Simulation summary

- diffusion of the interstitial B along the Σ11 (113)[1-10] symmetric tilt grain boundary in fluorite NiSi2: RPBE (remark: not checked against measurements; a path might leave an antisite behind; some host atoms leave their sites in the lowest form) migration barrier (along [1-10]) 1.06 eV, migration barrier in the easiest direction minus the bulk's 0.87 eV, migration barrier in the easiest direction minus the bulk's, plus the segregation energy -1.78 eV
- amorphous In-Ga-O with In:Ga = 2:1, In atom (bonded to 5 O; to 6 O without the defect; 3.01 Å from the defect) at interstitial H (charge +1; as a hydroxyl; nearest metals In at 2.3 Å, Ga at 2.4 Å, Ga at 2.7 Å, In at 3.0 Å and In at 3.2 Å): HSE06 on r2SCAN geometries (remark: such values missed their lab check, which had only other elements; a learned potential made the glass) quadrupole coupling C_Q of ¹¹⁵In -212 MHz